Computed values

rhombohedral AsBiS3 (R3m) by HSE06+D3 → volume 23.2 Å³ per atom